{"compound": "Ni2GeO4", "space_group": "Fd-3m", "method": "PBEsol+DMFT", "maximum PM-phase persistent d-shell moment [Bohr magnetons]": 1.874, "largest equal-time local magnetic moment of any d shell [Bohr magnetons]": 1.907}
{"compound": "PtPdSe4", "space_group": "C2/m", "system": "ε_biax = +0.75% in the (100) plane", "method": "PBEsol+DMFT", "maximum PM-phase persistent d-shell moment [Bohr magnetons]": 0.041, "largest equal-time local magnetic moment of any d shell [Bohr magnetons]": 0.951, "mass enhancement m*/m": 1.029}
{"compound": "HfFe5", "space_group": "P2/m", "method": "PBEsol+DMFT", "maximum PM-phase persistent d-shell moment [Bohr magnetons]": 2.043, "largest equal-time local magnetic moment of any d shell [Bohr magnetons]": 2.480}
{"compound": "ZrMo2N3", "space_group": "P4/mmm", "method": "PBEsol+DMFT", "maximum PM-phase persistent d-shell moment [Bohr magnetons]": 0.297, "largest equal-time local magnetic moment of any d shell [Bohr magnetons]": 1.738, "mass enhancement m*/m": 1.259}
{"compound": "HfNbAl4", "space_group": "F-43m", "method": "PBEsol+DMFT", "maximum PM-phase persistent d-shell moment [Bohr magnetons]": 0.076, "largest equal-time local magnetic moment of any d shell [Bohr magnetons]": 1.742, "mass enhancement m*/m": 1.041}
{"compound": "LiTiRhPb", "space_group": "F-43m", "system": "-0.5% uniaxial deformation along [001]", "method": "PBEsol+DMFT", "maximum PM-phase persistent d-shell moment [Bohr magnetons]": 0.005, "largest equal-time local magnetic moment of any d shell [Bohr magnetons]": 1.642}
{"compound": "TiO2", "space_group": "Pmmn", "method": "PBEsol+DMFT", "maximum PM-phase persistent d-shell moment [Bohr magnetons]": 0.025, "largest equal-time local magnetic moment of any d shell [Bohr magnetons]": 1.179}
{"compound": "Sc3VO4Cl4", "space_group": "Fmm2", "method": "PBEsol+DMFT", "maximum PM-phase persistent d-shell moment [Bohr magnetons]": 1.968, "largest equal-time local magnetic moment of any d shell [Bohr magnetons]": 2.167}
{"compound": "TiHfAu", "space_group": "P-3m1", "method": "PBEsol+DMFT", "maximum PM-phase persistent d-shell moment [Bohr magnetons]": 0.214, "largest equal-time local magnetic moment of any d shell [Bohr magnetons]": 1.668, "mass enhancement m*/m": 1.105}
{"compound": "TiFe5", "space_group": "F-43m", "system": "external pressure of 5 GPa", "method": "PBEsol+DMFT", "maximum PM-phase persistent d-shell moment [Bohr magnetons]": 2.415, "largest equal-time local magnetic moment of any d shell [Bohr magnetons]": 2.708}
{"compound": "HfNbN2", "space_group": "P-3m1", "system": "2/2 superlattice", "method": "PBEsol+DMFT", "maximum PM-phase persistent d-shell moment [Bohr magnetons]": 0.000, "largest equal-time local magnetic moment of any d shell [Bohr magnetons]": 1.573, "mass enhancement m*/m": 1.034}
{"compound": "MnAuNi", "space_group": "I4mm", "method": "PBEsol+DMFT", "remark": "not the ground state", "maximum PM-phase persistent d-shell moment [Bohr magnetons]": 3.729, "largest equal-time local magnetic moment of any d shell [Bohr magnetons]": 3.847}
{"compound": "NaLuRuH6", "space_group": "F-43m", "system": "+6.75% shear strain between [110] and [001]", "method": "PBEsol+DMFT", "maximum PM-phase persistent d-shell moment [Bohr magnetons]": 0.039, "largest equal-time local magnetic moment of any d shell [Bohr magnetons]": 1.280}
{"compound": "BaNi2P2", "space_group": "I4/mmm", "system": "ε_biax = +2.4% in the (001) plane", "method": "PBEsol+DMFT", "maximum PM-phase persistent d-shell moment [Bohr magnetons]": 0.070, "largest equal-time local magnetic moment of any d shell [Bohr magnetons]": 1.004, "mass enhancement m*/m": 1.186}
{"compound": "Mo2O2IBr3", "space_group": "P1", "method": "PBEsol+DMFT", "maximum PM-phase persistent d-shell moment [Bohr magnetons]": 1.110, "largest equal-time local magnetic moment of any d shell [Bohr magnetons]": 1.974, "mass enhancement m*/m": 2.411}
{"compound": "Mg3Mn2HgTe6", "space_group": "P3m1", "method": "PBEsol+DMFT", "remark": "not the ground state", "maximum PM-phase persistent d-shell moment [Bohr magnetons]": 4.839, "largest equal-time local magnetic moment of any d shell [Bohr magnetons]": 4.856}
{"compound": "WC-type NbN", "space_group": "P-6m2", "system": "-1% uniaxial deformation along [11-20]", "method": "PBEsol+DMFT", "maximum PM-phase persistent d-shell moment [Bohr magnetons]": 0.008, "largest equal-time local magnetic moment of any d shell [Bohr magnetons]": 1.567}
{"compound": "ZrWTiN2", "space_group": "Cc", "method": "PBEsol+DMFT", "maximum PM-phase persistent d-shell moment [Bohr magnetons]": 0.000, "largest equal-time local magnetic moment of any d shell [Bohr magnetons]": 1.477, "mass enhancement m*/m": 1.064}
{"compound": "Co5Al", "space_group": "Cmmm", "method": "PBEsol+DMFT", "maximum PM-phase persistent d-shell moment [Bohr magnetons]": 0.705, "largest equal-time local magnetic moment of any d shell [Bohr magnetons]": 1.581, "mass enhancement m*/m": 2.228}
{"compound": "alpha-TiPd", "system": "applied [001]–[100] shear of +3.38%", "method": "PBEsol+DMFT", "maximum PM-phase persistent d-shell moment [Bohr magnetons]": 0.320, "largest equal-time local magnetic moment of any d shell [Bohr magnetons]": 1.678, "mass enhancement m*/m": 1.284}
{"compound": "VCrSe2", "space_group": "P-4m2", "method": "PBEsol+DMFT", "maximum PM-phase persistent d-shell moment [Bohr magnetons]": 0.180, "largest equal-time local magnetic moment of any d shell [Bohr magnetons]": 2.014, "mass enhancement m*/m": 1.340}
{"compound": "CoFBr", "space_group": "P21/m", "method": "PBEsol+DMFT", "maximum PM-phase persistent d-shell moment [Bohr magnetons]": 2.914, "largest equal-time local magnetic moment of any d shell [Bohr magnetons]": 2.930}
{"compound": "FeO2", "space_group": "P42nm", "system": "+0.8% uniaxial deformation along [100]", "method": "PBEsol+DMFT", "maximum PM-phase persistent d-shell moment [Bohr magnetons]": 1.974, "largest equal-time local magnetic moment of any d shell [Bohr magnetons]": 2.403, "mass enhancement m*/m": 4.732}
{"compound": "Pd4PtAg4", "space_group": "I4/mmm", "system": "+2% strain along [001], no Poisson relaxation", "method": "PBEsol+DMFT", "maximum PM-phase persistent d-shell moment [Bohr magnetons]": 0.038, "largest equal-time local magnetic moment of any d shell [Bohr magnetons]": 0.643, "mass enhancement m*/m": 1.046}
{"compound": "Fe2Ga", "space_group": "I4/mcm", "method": "PBEsol+DMFT", "maximum PM-phase persistent d-shell moment [Bohr magnetons]": 1.900, "largest equal-time local magnetic moment of any d shell [Bohr magnetons]": 2.403, "mass enhancement m*/m": 4.353}
{"compound": "MoPtGe", "space_group": "P21/m", "method": "PBEsol+DMFT", "maximum PM-phase persistent d-shell moment [Bohr magnetons]": 0.082, "largest equal-time local magnetic moment of any d shell [Bohr magnetons]": 1.728, "mass enhancement m*/m": 1.069}
{"compound": "HfTiSi2S8", "space_group": "I-4m2", "method": "PBEsol+DMFT", "maximum PM-phase persistent d-shell moment [Bohr magnetons]": 0.000, "largest equal-time local magnetic moment of any d shell [Bohr magnetons]": 1.474}
{"compound": "Zr2VAl3", "space_group": "R-3m", "method": "PBEsol+DMFT", "maximum PM-phase persistent d-shell moment [Bohr magnetons]": 0.937, "largest equal-time local magnetic moment of any d shell [Bohr magnetons]": 2.144, "mass enhancement m*/m": 1.435}
{"compound": "TaVGa", "space_group": "Imma", "method": "PBEsol+DMFT", "maximum PM-phase persistent d-shell moment [Bohr magnetons]": 0.211, "largest equal-time local magnetic moment of any d shell [Bohr magnetons]": 1.866, "mass enhancement m*/m": 1.164}
{"compound": "ScRuCo2C", "space_group": "P4/mmm", "method": "PBEsol+DMFT", "maximum PM-phase persistent d-shell moment [Bohr magnetons]": 0.345, "largest equal-time local magnetic moment of any d shell [Bohr magnetons]": 1.486, "mass enhancement m*/m": 1.709}
{"compound": "CuHg2As2O8", "space_group": "P-1", "method": "PBEsol+DMFT", "maximum PM-phase persistent d-shell moment [Bohr magnetons]": 0.842, "largest equal-time local magnetic moment of any d shell [Bohr magnetons]": 0.934}
{"compound": "Ta2TiSi3C6", "space_group": "P3m1", "method": "PBEsol+DMFT", "maximum PM-phase persistent d-shell moment [Bohr magnetons]": 0.058, "largest equal-time local magnetic moment of any d shell [Bohr magnetons]": 1.465, "mass enhancement m*/m": 1.022}